DFT results

HSE predicts that the W_{In} defect in ordered In0.25Al0.75P (space group P-43m) (alloy with an ordered atomic arrangement) has a distance from the W atom to its nearest neighbour, P (charge +2) of 2.34 Å, a displacement of the W atom from the lattice site (charge +2) of 0.03 Å, a distance from the W atom to its nearest neighbour, P (charge +1) of 2.37 Å, a displacement of the W atom from the lattice site (charge +1) of 0.02 Å, a distance from the W atom to its nearest neighbour, P (charge 0) of 2.37 Å and a displacement of the W atom from the lattice site (charge 0) of 0.02 Å. r²SCAN gives interstitial W in InAlP2 (space group P-4m2) a distance from the W atom to its nearest neighbour, P (charge +4) of 2.37 Å, a distance from the W atom to its nearest neighbour, P (charge +3) of 2.38 Å, a distance from the W atom to its nearest neighbour, Al (charge +2) of 2.63 Å, a distance from the W atom to its nearest neighbour, Al (charge +1) of 2.57 Å and a distance from the W atom to its nearest neighbour, Al (charge 0) of 2.56 Å.